r²SCAN predicts that GeP₄Rb₂Zn₃ (space group C222) has a principal EFG component Vzz at the Rb site of -2.20 ×10²¹ V/m², a (Vxx − Vyy)/Vzz at the Rb site of 0.29, a Rb quadrupolar coupling constant CQ (absolute value) of 7.11 MHz, a highest nuclear quadrupole resonance frequency of rubidium of 3.60 MHz, a principal EFG component Vzz at the Ge site of -2.09 ×10²¹ V/m² and a (Vxx − Vyy)/Vzz at the Ge site of 0.01.

r2SCAN+rVV10 gives Ba₈PdPt₃ (space group R-3m) a principal EFG component Vzz at the Pd site of -1.38 ×10²¹ V/m², a (Vxx − Vyy)/Vzz at the Pd site of 0.00, a Pd quadrupolar coupling constant CQ (absolute value) of 22.0 MHz and a highest nuclear quadrupole resonance frequency of palladium of 6.61 MHz.